Computed values

Formula, Symmetry, System, Theory, Work function [eV]
inverse Heusler Fe2CoSi, -, "(100) face, outermost layer FeCo, subsurface FeSi", DFT-r2SCAN, 3.93
BaFe2Al9, "P6/mmm, #191", "(11-20) face, outermost layer 2 Al, subsurface BaFe2Al3", DFT-r2SCAN, 3.64
UNiAl, "P-62m, #189", "(10-10) face, outermost layer UNiAl, subsurface Al", DFT-r2SCAN, 3.19
Pd2Pt2SeS3, "P-4m2, #115", "(001) face, outermost layer Se, subsurface Pd", DFT-r2SCAN, 4.81
Y3Ru4Al12, "P63/mmc, #194", "(0001) face, outermost layer 3 Al, subsurface Ru4Al2", DFT-r2SCAN, 4.36
ScTe (scandium monotelluride), "P63/mmc, #194", "(10-10) face, outermost layer Te (out of Sc2Te), subsurface 2 Sc (out of Sc2Te) and 2 Te", DFT-r2SCAN, 3.49
full-Heusler Ni2NbSn, -, "(110) face, outermost layer Ni2NbSn, subsurface Ni2NbSn", DFT-r2SCAN, 4.62
FeN2 (iron pernitride), "Pnnm, #58", "(100) face, outermost layer N, subsurface Fe", DFT-r2SCAN, 5.22
Zr4GeSi, P4/mcc, "(100) surface, ending in half a plane of Ge over Zr", DFT-r2SCAN, 4.10
GdV2Al20, "Fd-3m, #227", "(111) face, outermost layer Gd, subsurface 3 Al", DFT-r2SCAN, 3.94
Zr2TiAg, P4/mmm, "(101) surface, ending in half a plane of Ti over Zr", DFT-r2SCAN, 3.61
Ti2S3 (titanium sesquisulfide), "R-3, #148", "(11-23) face, outermost layer 3 S, subsurface 3 Ti", DFT-r2SCAN, 4.89
AlIrO4, Cmmm, "(110) surface, ending in half a plane of O over Al", DFT-r2SCAN, 6.87
ScRh2Al, Fm-3m, "(100) surface, ending in half a plane of Rh over ScAl", DFT-r2SCAN, 3.67
CaLaMgZn, "P4mm, #99", "(101) face, outermost layer Mg, subsurface La", DFT-r2SCAN, 3.21
SrCa3Al8, "R3m, #160", "(0001) face, outermost layer half a plane of Al, subsurface Sr", DFT-r2SCAN, 2.39
Ti4ON3, "Pm-3m, #221", "(210) face, outermost layer TiO (out of Ti2ON), subsurface Ti2N2", DFT-r2SCAN, 2.40
Zr5NiSb3, "P63/mcm, #193", "(0001) face, outermost layer Zr2Ni, subsurface Zr3Sb3", DFT-r2SCAN, 3.11
La6SiSe3S2, "C2/m, #12", "(001) face, outermost layer half a plane of S, subsurface La, Se and La", r2SCAN+rVV10, 3.17
Ti2V3C4, "C2/m, #12", "(31-2) face, outermost layer Ti2V3C4, subsurface Ti2V3C4", DFT-r2SCAN, 4.03
YScNi2Al, "Imm2, #44", "(001) face, outermost layer half a plane of Sc, subsurface Ni2Al", DFT-r2SCAN, 3.29
GdMn4Al8, "I4/mmm, #139", "(110) face, outermost layer half a plane of Mn, subsurface 2 Al", DFT-r2SCAN, 4.10
Ga7Te10, R32, "(01-12) surface, ending in 2 Te over 2 Ga", r2SCAN+rVV10, 4.55
SrCo2As2, "I4/mmm, #139", "(101) face, outermost layer As, subsurface Co", DFT-r2SCAN, 4.37
MgB12C2, "Imma, #74", "(011) face, outermost layer 2 B, subsurface Mg", DFT-r2SCAN, 4.64
CeSn3, "Pm-3m, #221", "(100) face, outermost layer CeSn, subsurface 2 Sn", DFT-r2SCAN, 3.33
LaAgIn5, "P4/mmm, #123", "(100) face, outermost layer 3 In, subsurface LaAgIn2", DFT-r2SCAN, 4.15
GaMo4Te4Se4, "F-43m, #216", "(111) face, outermost layer Mo, subsurface 3 Se", DFT-r2SCAN, 3.69
Pd2Ag, "I4/mmm, #139", "(101) face, outermost layer Pd, subsurface Ag", DFT-r2SCAN, 4.75
La3Ni4Ga2, C2/m, "(100) surface, ending in La over Ni", DFT-r2SCAN, 2.56
LaMg4Pd, Pmma, "(100) surface, ending in half a plane of Mg over Mg and LaMgPd", DFT-r2SCAN, 3.37
Y10Ge3Sb3, "P-62m, #189", "(10-10) face, outermost layer GeSb, subsurface 2 Y", DFT-r2SCAN, 3.92